Computed values

- Mo2S3Te (P3m1): PBE+rVV10L (remark: doubtful: it includes the strain energy of another functional's geometry) formation energy -0.73 eV/atom